{"formula": "delafossite CuInO2", "sg": "R-3m", "case": "+3.6% shear strain between [0001] and [1-100]", "xc": "HSE06", "calculated bandgap [eV]": 1.70}